HoZn2 (space group Imma) / PBEsol, fully quasi-harmonic / fully quasi-harmonic average linear thermal expansivity at 300 K using the PBEsol functional: 16.4 ppm/°C
KNaTm2Pb4 (space group P4/mmm) / PBEsol, fully quasi-harmonic / fully quasi-harmonic average linear thermal expansivity at 300 K using the PBEsol functional: 29.1 ppm/°C
Tm2AgIn (space group P4/mmm) / DFT-PBEsol / fully quasi-harmonic average linear thermal expansivity at 300 K using the PBEsol functional: 14.2 ppm/°C
BaB2C4 (space group Ama2) / DFT-PBEsol / fully quasi-harmonic average linear thermal expansivity at 300 K using the PBEsol functional: 4.0 ppm/°C / PBEsol percentage of the other modes' thermal expansion cancelled at 300 K by phonons that stiffen on expansion: 1 % / isochoric thermal pressure coefficient γ_V (PBEsol, 300 to 1000 K): 1.67 MPa/K
sulvanite-type Cu3TaS4 / DFT-PBEsol / fully quasi-harmonic average linear thermal expansivity at 300 K using the PBEsol functional: 13.2 ppm/°C / PBEsol percentage of the other modes' thermal expansion cancelled at 300 K by phonons that stiffen on expansion: 6 %
Tb2Pd2In (space group P4/mbm) / DFT-PBEsol / fully quasi-harmonic average linear thermal expansivity at 300 K using the PBEsol functional: 14.0 ppm/°C / proportion of the positive thermal expansion contribution cancelled by negative-Grüneisen phonons at 300 K in PBEsol: 0.0 %
NiTi2S4 (space group Fd-3m) / DFT-PBEsol / fully quasi-harmonic average linear thermal expansivity at 300 K using the PBEsol functional: 8.1 ppm/°C / PBEsol percentage of the other modes' thermal expansion cancelled at 300 K by phonons that stiffen on expansion: 5 %
Ti3B4 (space group Immm) / PBEsol, fully quasi-harmonic / fully quasi-harmonic average linear thermal expansivity at 300 K using the PBEsol functional: 5.5 ppm/°C
CaCu4P2 (space group P4_2/mnm) / DFT-PBEsol / fully quasi-harmonic average linear thermal expansivity at 300 K using the PBEsol functional: 17.0 ppm/°C / PBEsol percentage of the other modes' thermal expansion cancelled at 300 K by phonons that stiffen on expansion: 0.0 % / bulk modulus at 0 K times the square of the mean linear thermal expansion coefficient at 300 K (PBEsol): 28.5 J/(m³ K²)
DyMg5CuAg3 (space group P4mm) / DFT-PBEsol / fully quasi-harmonic average linear thermal expansivity at 300 K using the PBEsol functional: 23.5 ppm/°C / PBEsol percentage of the other modes' thermal expansion cancelled at 300 K by phonons that stiffen on expansion: 0.0 % / mismatch in average coefficient of linear thermal expansion (CLTE) at 300 K against a reference of 21 × 10⁻⁶/K (PBEsol): 0.3 ppm/°C
antiperovskite Nd3PbN / DFT-PBEsol / fully quasi-harmonic average linear thermal expansivity at 300 K using the PBEsol functional: 9.7 ppm/°C / proportion of the positive thermal expansion contribution cancelled by negative-Grüneisen phonons at 300 K in PBEsol: 0.0 %
Zr5Ge3B (space group P6_3/mcm) / DFT-PBEsol / fully quasi-harmonic average linear thermal expansivity at 300 K using the PBEsol functional: 7.8 ppm/°C / PBEsol percentage of the other modes' thermal expansion cancelled at 300 K by phonons that stiffen on expansion: 0.0 % / mean linear CTE mismatch vs 8 × 10⁻⁶/K (300–1000 K, PBEsol): 0.0 ppm/°C